Computed values

1. Ga$_{23}$Si$_2$As$_{12}$P$_{11}$ (space group Cm), (102) surface: r2SCAN surface energy per unit area 0.82 J m⁻²
2. cesium hafnium rhodium antimonide CsHf$_2$Rh$_8$Sb$_2$ (space group P4/mmm): r2SCAN net magnetic moment μ 0.00 μB/atom
3. nickel platinum silicide NiPt$_3$Si$_4$ (space group Pmn2$_1$), (110) surface, no spin: r2SCAN surface energy per unit area 1.44 J m⁻²
4. NiSn(BO$_3$)$_2$ (space group R$\bar{3}$): r2SCAN E$_{form}$ -2.11 eV per atom
5. InSb2Se3S3 (space group P2/m): r²SCAN+rVV10 net magnetic moment μ 0.00 μB/atom
6. WMoTe4 (space group Pmn21): r²SCAN+rVV10 V/N 26.2 Å^3/atom
7. Li$_2$In$_5$As$_3$Te$_4$ (space group I$\bar{4}$m2): r²SCAN+rVV10 net magnetic moment μ 0.00 μB/atom
8. iron nickel silicide Fe$_2$NiSi$_3$ (space group Cmmm): r2SCAN calculated band gap E$_g$ 0.00 eV
9. MgSnO$_2$(OH)$_2$ (space group P2$_1$/c): r²SCAN+rVV10 energy separation to the next conduction band at the CBM 2.22 eV, minimum splitting between the top two valence bands near the VBM 0.00 eV, lowest hole effective mass in any crystal direction 2.69 mₑ, maximum eigenvalue of the hole effective-mass tensor 9.60 mₑ, absolute VBM offset between spin channels 0.00 eV, energy separation to the next band at the valence band maximum 0.07 eV
10. Na2NiIrO6 (space group R3), neutral O vacancy, O-rich: r²SCAN+U defect formation enthalpy ΔH$_f$ 1.45 eV
11. Lu$_3$V$_8$SiO$_{24}$ (space group P1): HSE06 calculated band gap E$_g$ 2.38 eV
12. trititanium pentoxide (Ti$_3$O$_5$) (space group C2/m): r²SCAN+U ρ$_{calc}$ 4.13 g cm⁻³, E$_{compound}$ − E$_{competing}$ phases 32 meV per atom; vs observed: density = 4.24 g/cm³ (monoclinic, theoretical density)
13. copper niobium oxide Cu$_3$Nb$_7$O$_{19}$ (space group P6$_3$/m): r²SCAN+U (remark: with most of the surface rearranged) ⟨γ⟩_Wulff 0.98 J m⁻², particle flatness (Wulff model) 1, elongation of the equilibrium morphology 1.37, particle sphericity from the Wulff construction 0.95, formation energy ΔE$_f$ for a 5 nm crystallite -2.503 eV per atom
14. lanthanum zirconium titanium nitride La$_2$Zr$_4$Ti$_2$N$_9$ (space group C2/m): PBEsol ⟨γ⟩_Wulff 1.10 J m⁻², proportion of the equilibrium particle surface occupied by the dominant facet type 53 %, particle flatness (Wulff model) 1.18, elongation of the equilibrium morphology 1.08, particle sphericity from the Wulff construction 0.86, formation energy ΔE$_f$ for a 5 nm crystallite -1.536 eV per atom
15. CoIn3 (space group P42/mnm), (001) surface, slab: large: RPBE (remark: relaxed again to a volume 9% larger than its try's) adsorption energy of CH$_3$ calculated with the RPBE functional 0.53 eV
16. intermetallic CoCu$_3$Be$_8$ (space group R3m), (01$\bar{1}$2) surface: r2SCAN surface energy per unit area 2.43 J m⁻²